Formula  Space group  System  Method  Remark  Result
4H-SiC  -  complex formed by a silicon monovacancy and chlorine incorporated on the carbon sublattice, 4H polytype, charge +2, spin 3/2, on the hexagonal site of Si and the quasi-cubic site of C, about Cs symmetry, nucleus: Si with 4 C at 1.84 to 1.90 Å, 1.84 Å from the atom with the most spin  PBEsol on HSE06 geometries  a state with opposed spins is lower; the ground state is unsure  net spin on the atom (in its Voronoi cell) 0.016 electrons
SiH3Cl adsorbed on a free monolayer of MoS2  -  coverage 0.72 per nm², intact  ωB97M-V//r2SCAN+rVV10  not checked against measurements  adsorption energy (negative if bound) -0.33 eV
Σ73 (11 -3 4)[11-2] symmetric tilt grain boundary in bcc Mo  -  -  PBEsol + Landauer transport  the same calculation in r2SCAN missed its lab check  specific resistance 0.970 fΩ m²; mean electron reflection probability 55.0 %; Landauer conductance per area 0.5669 ×10¹⁵ S/m²
loss of one H atom from adsorbed CH3O to the Ru(10-11) surface, leaving HCHO* and H*  -  -  optB88-vdW//rev-vdW-DF2  not checked against measurements  reaction energy (each species adsorbed separately) -0.21 eV
inward diffusion of F at the Si-terminated CoSi2(111) surface  -  2.0 F atoms/nm², from its most stable site on the surface to that up to 2.58 Å deep  BEEF-vdW on rescaled rev-vdW-DF2 geometries  not checked against measurements; the thin clean slab is slightly more stable with its upper planes slid; the saddle leads to a state with a displaced host atom  overall barrier (without zero-point energy) 4.55 eV
cubic MgO  Fm-3m  lattice Mg atom given an initial recoil energy, PKA bonded to 6 O, 184-atom supercell, T = 0 K, recoil about 3° off [100] and 3° from the direction to a bonded neighbor, impact parameter 0.1 Å with the O atom 2.1 Å ahead  r2SCAN molecular dynamics  this method missed its lab check in oxides; from the kinematics of one head-on collision with a free atom  minimum Xe ion energy to give the threshold recoil (for any lasting damage) 212 eV; minimum electron energy to give the threshold recoil (for any lasting damage) 726 keV
β-Si3N4  P63/m  complex formed by carbon incorporated on the nitrogen sublattice and boron incorporated on the silicon sublattice, charge +1, spin 1/2, on the N site with 3 Si at a mean 1.73 Å, about C1 symmetry, nucleus: B with 3 N at 1.47 to 1.50 Å, part of the defect, 2.72 Å from the atom with the most spin  r2SCAN on HSE06 geometries  -  quadrupole coupling eQVzz/h of ¹¹B 3.38 MHz; net spin on the atom (in its Voronoi cell) 0.008 electrons
ferroelectric orthorhombic (Pca2_1) Hf0.5Zr0.5O2(001) sandwiched between short-circuited Si-terminated CoSi2(001) electrodes  -  12 cation planes thick, ordered alloy, fluorite-type CoSi2 strained to fit the film, abrupt single-domain model, polarization counted from cubic fluorite, planes counted from the interface that the polarization points away from  r2SCAN+rVV10  not checked against measurements; the electrode is strained by up to 5.1%  out-of-plane polar cation-anion offset in cation plane 2 0.29 Å; out-of-plane polar cation-anion offset in cation plane 3 0.29 Å; out-of-plane polar cation-anion offset in cation plane 4 0.29 Å; out-of-plane polar cation-anion offset in cation plane 5 0.29 Å; out-of-plane polar cation-anion offset in cation plane 6 0.29 Å; out-of-plane polar cation-anion offset in cation plane 7 0.29 Å
transformation of CH3C(O)OOH plus SiHF2(GeH3) into CH3COOH plus SiF2(OH)(GeH3) under aqueous conditions  -  1 mol dm⁻³ in pure water, undissociated forms, no explicit solvent  ωB97M-V/SMD//B3LYP-D4  checked against only a few measurements  Gibbs energy of reaction at 25 °C -455.9 kJ/mol; electronic energy of reaction -464.6 kJ/mol
an isolated pair of neutral F and Os atoms  -  lowest electronic state found, relative to the separate atoms  scalar-relativistic r2SCAN  not checked against measurements  interaction energy (0.5 Å apart) 1001.2 eV; interaction energy (0.6 Å apart) 539.9 eV; interaction energy (0.7 Å apart) 297.5 eV
gas-phase reaction between Al(CH3)2Cl and OH yielding Al(CH2)(CH3)Cl and H2O by abstraction  -  -  ωB97M-V//ωB97X-D3(BJ)  -  reaction enthalpy at 298 K -75.7 kJ/mol; Gibbs energy of reaction at 100 °C and 1 bar -77.8 kJ/mol; Gibbs energy of reaction at 200 °C and 1 bar -78.9 kJ/mol; Gibbs energy of reaction at 300 °C and 1 bar -80.0 kJ/mol; Gibbs energy of reaction at 400 °C and 1 bar -81.2 kJ/mol
polar o-Hf0.5Zr0.5O2 with 9.38% of the cations replaced by Ba and 4.69% of the O sites left vacant as compensation  -  relaxed lattice parameters and positions (zero stress), one Zr15Hf14Ba3O61 SQS, no configurational averaging  r2SCAN+rVV10  not checked against measurements; a more distorted form of the stress-free polar phase is lower  mean optical permittivity 4.79
InGaZnO4 (amorphous, quench rate = 270 K/ps)  -  In atom (neighbours O at 2.06, 2.10, 2.12, 2.14 and 2.21 Å; nearest metal Ga at 3.08 Å; 5.08 Å from the defect) at an O vacancy (charge +1; the missing O was bonded to 1 In, 1 Ga and 2 Zn; nearest metals Ga at 1.7 Å, In at 2.4 Å, Zn at 2.4 Å, Zn at 2.9 Å and Zn at 3.4 Å)  HSE06 on r2SCAN geometries  a learned potential made the glass; the structure isn't a minimum in HSE06; this form is never the stable one in HSE06  net s spin on the atom (in its PAW sphere) 0.002 electrons; net p spin on the atom (in its PAW sphere) 0.001 electrons; net d spin on the atom (in its PAW sphere) 0.001 electrons
gas-phase formation of SiH2ClCH2CH3 and Zn(C2H5)Cl from SiH2Cl2 and Zn(C2H5)2 via ligand exchange  -  -  ωB97X-D3(BJ)  -  Si-Cl distance (reacting bond in the first reactant) 2.04 Å; Si-Cl Mayer bond order (reacting bond in the first reactant) 1.18; Hirshfeld charge on the Si in the first reactant 0.35 e; Zn-C distance (reacting bond in the second reactant) 1.96 Å; Zn-C Mayer bond order (reacting bond in the second reactant) 0.97; Hirshfeld charge on the Zn in the second reactant 0.48 e
(Ca, Si)-codoped w-GaN with Ca on 8.33% and Si on 8.33% of cation sites  -  (0001) film, +2% epitaxial strain, one Ga40Ca4Si4N48 SQS supercell, single-domain state  DFT-r2SCAN  not checked against measurements  piezoelectric constant e33 1.06 C/m²; piezoelectric constant e31 -0.19 C/m²; piezoelectric constant e15 -0.17 C/m²; piezoelectric constant e31,f of a clamped film -0.52 C/m²
post-reaction complex of the gas-phase protolysis WF6 + H2O2 → W(OOH)F5 + HF  -  singlet state  ωB97X-D3(BJ)  -  H-F distance (bond that the reaction forms) 0.94 Å; H-F Mayer bond order (bond that the reaction forms) 0.91
tetragonal Al5Ni2Zr  I4/mmm  after r2SCAN structural relaxation  LAK + Boltzmann transport with a constant mean free path  not checked against measurements  transverse orbital magnetoresistance Δρ/ρ (averaged over three axes, with field times mean free path at 100 T nm) 1.4 %; transverse orbital magnetoresistance Δρ/ρ (averaged over three axes, with field times mean free path at 1000 T nm) 42 %; longitudinal orbital magnetoresistance Δρ/ρ (averaged over three axes, with field times mean free path at 100 T nm) 0.53 %; longitudinal orbital magnetoresistance Δρ/ρ (averaged over three axes, with field times mean free path at 1000 T nm) 17 %
the gas-phase dissociation NbO(OH)2 → NbO(OH) + OH  -  -  B2GP-PLYP-D3(BJ)//ωB97X-D3(BJ)  not checked against measurements  bond dissociation energy at 0 K 5.38 eV
C-type Y2O3  -  interstitial hydrogen diffusion, path: the lowest for long-range travel, charge +1  DFT-HSE06  not checked against measurements  lowest principal value of the saddle's elastic dipole less the ground state's orientation average (positive if it expands the crystal) -4.1 eV; middle principal value of the saddle's elastic dipole less the ground state's orientation average (positive if it expands the crystal) -0.5 eV; highest principal value of the saddle's elastic dipole less the ground state's orientation average (positive if it expands the crystal) 6.5 eV
aqueous cleavage of the Si-O bond of Si(OSi(OH)3)2(OH)-OSi(OH)3 (a cluster model of SiO2) by acid hydrolysis with H3O⁺  -  3 additional explicit water molecules, 1 M etchant, associative mechanism  LC-ωPBE-D3(BJ)/SMD//B3LYP-D4  this method missed its lab check; the change with temperature is unreliable; probably too high, as the hydronium must stay beside the bond  log10 of the Eyring rate per bond in s⁻¹ (80 °C, 1 mol/L of etchant) -3.5; log10 of the Eyring rate per bond in s⁻¹ (160 °C, 1 mol/L of etchant) -2.7
hydroxylated m-HfO2(-111) slab with 2.3 singly coordinated and 2.3 bridge-bonded OH groups per nm² of surface  -  surface O atom (bonded to 3 Hf, and to Zr of the adsorbate; 1.4 Å below the adsorbate-free surface's top heavy atom) beside intact adsorbed ZrCl4, adsorption density 0.76 nm⁻²  PBEsol ΔSCF on r2SCAN+rVV10 geometries  its lab check passed, but had no case like this; at best metastable, as a reacted form is lower; a bond of the surface opens  core-level O 1s binding energy (from the vacuum level of the adsorbate-free surface, calibrated to one measured line) 535.56 eV; core-level O 1s binding-energy shift (relative to the substrate's own line) 0.22 eV
perovskite-phase SrTiO3 with Zr occupying 1 of the Ti sites in 4 formula units  -  film orientation: (001), biaxial strain: +2%, SG: P1, axes: pseudocubic, a ≤ b  r2SCAN+rVV10  not checked against measurements; for one orientation of the dopants  lattice constant a 4.032 Å; lattice constant b 4.032 Å; lattice constant c 3.902 Å; volume per formula unit 63.43 Å³; mean bond angle at the anions that join octahedra 165.1 degrees; largest deviation of a cell angle from 90° 0.1 degrees
Br loss from adsorbed MoO2(NH2)Br to give MoO2(NH2)* and Br* on β-Mo2N(001) with Mo/N termination  -  -  harmonic transition-state theory on rev-vdW-DF2  this method missed its lab check on barriers  log10 of the forward rate constant in s⁻¹ (200 °C) 10.1; log10 of the forward rate constant in s⁻¹ (300 °C) 10.6; log10 of the forward rate constant in s⁻¹ (400 °C) 10.9; log10 of the backward rate constant in s⁻¹ (300 °C, per site at unit coverages) 11.5
amorphous Al2O3 with 7.2 OH per nm²  -  1-octanethiol adsorbed, 2.22 nm² cell  r2SCAN+rVV10  one patch of a glass that a learned potential made; the slab has a lower form  shortest distance from the molecule's S to the surface's Al 2.56 Å; net Bader charge of the adsorbed molecule 0.03 e
methylated a-SiO2 slab modeling SiOCH, bearing 2.8 Si-CH3 groups and 1.4 OH groups per nm²  -  reaction O-H* + SiH2I2 → O-SiHI2* + H2, 10 Pa gas pressure, 1.45 nm² cell  transition-state theory on HSE06-D3(BJ)//r2SCAN+rVV10  r2SCAN+rVV10 missed its lab check on sticking probabilities; one patch of a glass that a learned potential made; the slab may have a lower form; with estimated vibrations  log10 of the net rate per site in s⁻¹, ignoring competing reactions (150 °C) -10.5; log10 of the net rate per site in s⁻¹, ignoring competing reactions (250 °C) -8.9; log10 of the net rate per site in s⁻¹, ignoring competing reactions (350 °C) -7.8; log10 of the net rate per site in s⁻¹, ignoring competing reactions (450 °C) -6.9
decomposition of adsorbed SiIN(CH3)2 to adsorbed SiN(CH3)2 and adsorbed I on silicon-terminated HfSi(210) (indexed with b < c < a)  -  -  harmonic transition-state theory on r2SCAN+rVV10//rev-vdW-DF2  the same calculation in rev-vdW-DF2 missed its lab check on barriers; no saddle was found on the path  log10 of the forward rate constant in s⁻¹ (200 °C) 11.3; log10 of the forward rate constant in s⁻¹ (300 °C) 11.6; log10 of the forward rate constant in s⁻¹ (400 °C) 11.9; log10 of the backward rate constant in s⁻¹ (300 °C, per site at unit coverages) 10.1
C  Fd-3m  inclusion of four hexagonally stacked layers on (111), both faces together, repeated every 51 Å  HSE06 on r2SCAN geometries  not checked against measurements; a shift away from the gap comes only from the repetition  calculated band gap narrowing 0.075 eV; valence band edge relative to the perfect crystal's 0.114 eV; conduction band edge relative to the perfect crystal's 0.038 eV
aqueous-phase reaction in which HO2⁻ oxidizes the Ge-Ge bond of the germanium model cluster GeH2(OH)-GeH3  -  one-step oxidation pathway at c_etchant = 1 M, model with 3 additional explicit H₂O  PBE0-D3(BJ)/SMD//B3LYP-D4  this method missed its lab check; ωB97M-V's barriers for Ge and SiGe are far above those from measured etch rates  Gibbs energy barrier at 25 °C (largest rise from the reactants or any minimum reached first) 71.8 kJ/mol; log10 of the Eyring rate per bond in s⁻¹ (25 °C, 1 mol/L of etchant) 0.2
bare (100)-oriented silicon surface with asymmetric dimers in a primitive (2×2) pattern  -  F atom (bonded to C, and to Si of the surface) of intact adsorbed CH3F, adsorption density 0.85 nm⁻²  PBEsol ΔSCF on r2SCAN+rVV10 geometries  less sure, as electrons probably drifted into a level that the hole pulls down  core-level F 1s binding energy (from the vacuum level of the adsorbate-free surface, calibrated to one measured line) 692.37 eV
bare W(110) slab  -  reaction Mo(NtBu)2(NMe2)2 → Mo(NtBu)2(NMe2)* + NMe2* (Mo(NtBu)2(NMe2)2 = bis(tert-butylimido)bis(dimethylamido)molybdenum) at a full inhibitor layer of bis(dimethylamino)dimethylsilane (bound by SiMe2(NMe2)2 → SiC4H12N* + C2H6N*; 1.3 per nm²), less one molecule per cell,, 1.48 nm² periodic slab model  rev-vdW-DF2//r2SCAN+rVV10  not checked against measurements; the inhibitors move aside, over an unknown barrier  reaction energy (from the separated reactants to the adsorbed products) -3.37 eV
monoclinic Al7InN8  Cm  boron incorporated on the aluminum sublattice, ordered compound, not a random alloy, Wyckoff site 4b, 4 × N at d_avg = 1.89 Å  DD-RSH-CAM  -  zero phonon line (electron capture at charge +1) 3.61 eV; relaxation energy (electron capture at charge +1) 0.86 eV; mean phonon energy (electron capture at charge +1) 76 meV; classical barrier to nonradiative capture (electron capture at charge +1) 2.20 eV; emission peak if radiative (electron capture at charge +1) 2.75 eV; emission width at 300 K (electron capture at charge +1) 0.64 eV
Ge:ZrO2 in the antipolar Pbca phase, 6.25 cation% Ge  -  polar-phase (001) in-plane lattice, ε∥ = +2%, this phase in its lowest-energy epitaxial orientation, single quasirandom Zr30Ge2O64 supercell  HSE06 on r2SCAN+rVV10 geometries  not checked against measurements  calculated band gap (counting any defect levels) 4.74 eV